| formula | system | theory | Al–O distance [Å] | shortest distance from the central aluminum atom to a ligand nitrogen atom [Å] | largest Al–N separation between centre and ligand [Å] | minimum N-Al-N angle [°] | maximum N–Al–N valence angle [°] | minimum bond angle θ(N–Al–O) [°] |
|---|---|---|---|---|---|---|---|---|
| gaseous Al(OH)(Me-amd)2 | name: bis(N,N'-dimethylacetamidinato)(hydroxo)aluminium | ωB97X-D3(BJ) | 1.738 | 1.926 | 2.035 | 67 | 157 | 100 |